Calculated properties

a parallel bilayer of InSe midway between AbbA BccB and AbbA CaaC stacking, at -4% biaxial strain, sites lettered from the bottom, anions in capitals by HSE06-D3(BJ) on r2SCAN+rVV10 geometries (remark: not checked against measurements; sensitive to the layer spacing, which this method didn't relax) -> energy difference ΔE from the AbbA BccB stacking order 23.02 meV per unit cell